{"compound": "ScFe6Ge4", "space_group": "R-3m", "system": "spins 120° order", "method": "DFT (PBEsol)", "density of states within about 0.4 eV of the Fermi level [states/eV per atom]": 1.228, "largest spin moment on one atom [μB]": 1.423, "energy relative to the parallel start [meV per Fe atom]": 157.6}
{"compound": "Fe10SnGe", "space_group": "C2/m", "system": "at the lattice parameters of Fe10SnPb", "method": "DFT (PBEsol)", "density of states within about 0.4 eV of the Fermi level [states/eV per atom]": 0.905, "spin polarisation near the Fermi level [%]": -14.22, "largest spin moment on one atom [μB]": 2.481}
{"compound": "Ti6NbAl5", "space_group": "Cmmm", "method": "r2SCAN+rVV10+SOC", "density of states within about 0.4 eV of the Fermi level [states/eV per atom]": 0.773}
{"compound": "VMoWReSe8", "space_group": "Pmm2", "method": "OFR2", "density of states within about 0.4 eV of the Fermi level [states/eV per atom]": 0.445}
{"compound": "CrAu2", "space_group": "Pnma", "method": "DFT-LDA", "remark": "not the ground state", "density of states within about 0.4 eV of the Fermi level [states/eV per atom]": 0.959, "spin polarisation near the Fermi level [%]": 45.80, "largest spin moment on one atom [μB]": 3.330}
{"compound": "Ni6Cu5Al", "space_group": "Immm", "system": "+2% uniaxial strain along [010], other dimensions held", "method": "r2SCAN meta-GGA", "density of states within about 0.4 eV of the Fermi level [states/eV per atom]": 1.034, "energy relative to the unstrained cell [meV/atom]": 2.818, "uniaxial stress, positive in tension [GPa]": 4.233}
{"compound": "ScNi2Si3", "space_group": "I4/mmm", "method": "DFT (PBEsol)", "density of states within about 0.4 eV of the Fermi level [states/eV per atom]": 0.475}
{"compound": "TaNbVWTe8", "space_group": "Cm", "system": "+1.5% (100) biaxial strain", "method": "DFT-LDA", "density of states within about 0.4 eV of the Fermi level [states/eV per atom]": 0.614, "spin polarisation near the Fermi level [%]": -5.65, "largest spin moment on one atom [μB]": 1.141}